Simulation summary

| Crystal | Symmetry | Method | ΔHf [eV/atom] | experiment |
|---|---|---|---|---|
| SrThSc2Si2 | No. 107 | PBEsol | -0.5 | - |
| B2 sodium fluoride | - | r2SCAN | -2.8 | NaF (rocksalt, Fm-3m): formation enthalpy = -576.5 kJ/mol (298 K) |
| rhombohedral lanthanum tungsten nitride | - | r2SCAN | -1.2 | - |
| NpNCl | No. 129 | r2SCAN | -2.0 | - |
| α-quartz-type gallium(III) arsenate | No. 152 | r2SCAN+rVV10 | -1.7 | formation enthalpy = -240.6 kcal/mol (298 K) |
| ZrAsS | No. 71 | r2SCAN | -1.4 | - |
| Tl2SrTa2O7 | No. 139 | r2SCAN | -2.7 | - |
| InTiSBr5 | No. 10 | r2SCAN+rVV10 | -1.2 | - |
| LaNiGaGe2 | No. 107 | r2SCAN | -0.7 | - |
| NaHf4IrBi2 | No. 140 | r2SCAN | -0.4 | - |
| scheelite samarium orthovanadate | - | r2SCAN | -3.3 | - |
| BaLuPt | No. 129 | r2SCAN | -0.9 | - |